First-principles data

When a C atom (bonded to 3 H and N; one of 2 alike) of intact adsorbed HNMe2 on bare (010) surface of NiSi (space group Pnma, b < a and b < c) (adsorption density 0.89 nm⁻²) is calculated with RPBE ΔSCF on r2SCAN+rVV10 geometries (remark: not checked against measurements; the thin slab distorts; the surface is metastable, as it has a lower form), the core-level C 1s binding-energy shift (relative to C bonded to 3 H and N in gaseous HNMe2, after adding the adsorbate-free surface's work function) is -0.51 eV.
When an O atom (bonded to 3 In and 1 Zn at 2.03 to 2.22 Å) in amorphous In-Zn oxide (In:Zn = 5:1) (defect-free, quenched sample 1) is calculated with r2SCAN (remark: such values missed their lab check; a learned potential made the glass), the electric quadrupole coupling constant C_Q of the O-17 nucleus is 1.51 MHz and the asymmetry parameter η of the electric field gradient tensor is 0.42.
When the recoil ejection of SiHCl from the surface of HCl/Si(100) at a coverage of 5.1 HCl per nm² (starting from the clean p(2×2) buckled-dimer surface) (individual trajectory after a 6.046 eV surface-normal kick toward the vacuum on SiHCl as a whole, linked to the slab by 2 Si–Si bonds, its Si located 1.93 Å below the uppermost atom, 1.18 nm² cell at 0 K) is calculated with r2SCAN molecular dynamics, the SiHCl center-of-mass kinetic energy along the surface normal at 291.97 fs is 0.14 eV.
When the surface reaction CH2CCH(ads) → CH2CC(ads) + H(ads) on the Mo/N-terminated (001) plane of β-Mo2N is calculated with harmonic transition-state theory on rev-vdW-DF2 (remark: this method missed its lab check on barriers; the program warned about an electronic state), the base-10 logarithm of the forward reaction rate constant in s⁻¹ at 200 °C is 11.1, the base-10 logarithm of the forward reaction rate constant in s⁻¹ at 300 °C is 11.4, the base-10 logarithm of the forward reaction rate constant in s⁻¹ at 400 °C is 11.7 and the log10 k_b (s⁻¹ per site, unit coverages) at 300 °C is 8.5.
We ran r2SCAN on an O atom (bonded to 2 In and 1 Ga; to 2 In and 2 Ga without the defect; 2.91 Å from the defect) at interstitial H (charge -1; as a hydroxyl; nearest metals In at 2.6 Å, Ga at 2.7 Å, In at 2.8 Å, In at 2.9 Å and In at 2.9 Å) in amorphous indium gallium zinc oxide with an atomic ratio of In:Ga:Zn = 2:2:1 (remark: such values missed their lab check; a learned potential made the glass; the structure isn't a minimum in HSE06; metals trap two of the electrons, and in HSE06 such forms are almost never as stable as charge +1; includes a lasting rearrangement of the glass; the sign means little, as η is near 1) and found that its electric quadrupole coupling constant C_Q of the O-17 nucleus is 5.14 MHz and its asymmetry parameter η of the electric field gradient tensor is 0.90.
We ran rev-vdW-DF2 on the CH2CCH* + O* → CHCCH* + OH* step on the (110) surface of W (remark: this method missed its lab check) and found that its E_a relative to separately adsorbed reactants is 1.80 eV.
We ran r2SCAN on chlorine trapped by the aluminum vacancy in copper dialuminide in #140 (Cl adjacent to 4 Al and 2 Cu) and found that its q_Bader(Cl) is -1.06 e and its QTAIM atomic basin volume of Cl is 21.3 Å3.
When interstitial H in amorphous InGaZnO4 (cooled at 270 K/ps) (mean over sites, Fermi level at the conduction band minimum, against ½H2) is calculated with HISS (remark: a learned potential made the glass; not checked against measurements; some of its traps are shallow in r2SCAN, and may ionise in a larger cell), the E_f (q = -1) is 0.12 eV.
We ran r2SCAN+rVV10//rev-vdW-DF2 on AlBrCl2 on Al-terminated gamma-TiAl(110) (remark: the same calculation in rev-vdW-DF2 missed its lab check; the slab's lower magnetic state isn't used) and found that its binding energy to the surface (negative if bound) is -2.17 eV and its formation energy (reference phases: Al(s), HBr(g), HCl(g), H2(g)) is -5.29 eV.
When the gas-phase reaction Ti(NEtMe)4 + NH3 → Ti(NH2)(NEtMe)3 + HNEtMe is calculated with ωB97M-V//PBE0-D3(BJ) (remark: not checked against measurements), the ΔH(298 K) of reaction is 7.7 kJ/mol, the Δ_rG (298 K, 1 bar) is -4 kJ/mol, the Δ_rG (500 K, 1 bar) is -14 kJ/mol and the Δ_rG (700 K, 1 bar) is -25 kJ/mol.
When the reaction Ru(PhEt)(Et-chd) → Ru(PhEt)* + Et-chd (Ru(PhEt)(Et-chd) = (1-ethyl-1,4-cyclohexadiene)(ethylbenzene)ruthenium) at a full inhibitor layer of trimethoxy(propyl)silane (bound by Si(nPr)(OMe)3 + H* → SiC5H13O2* + CH4O; 2.8 per nm²), less one molecule per cell, on amorphous SiO2 with 4.1 OH per nm² (1.45 nm² cell) is calculated with optB88-vdW//r2SCAN+rVV10 (remark: not checked against measurements; one patch of a glass that a learned potential made; the slab has a lower form), the reaction energy from the separated reactants to the separated products is 2.51 eV.
We ran PBEsol (partly with r2SCAN force constants) + T-matrix and Boltzmann transport on Fe at the Al position in corundum (aluminum(III) oxide) (1 × 10^20 defects per cm^3, each with charge +2 and 3 unpaired electrons, no phonon scattering by free carriers) (remark: the same calculation in r2SCAN missed its lab check on dopants that give free carriers; the defect's scattering is probably a little low; leaves out scattering by the defect's spin or reorientation) and found that its average rate of phonon scattering by defects at 2 THz is 0.46 ns⁻¹, its average rate of phonon scattering by defects at 3 THz is 2.7 ns⁻¹, its average rate of phonon scattering by defects at 4 THz is 11 ns⁻¹, its average rate of phonon scattering by defects at 6 THz is 130 ns⁻¹, its average rate of phonon scattering by defects at 8 THz is 120 ns⁻¹ and its average rate of phonon scattering by defects at 12 THz is 130 ns⁻¹.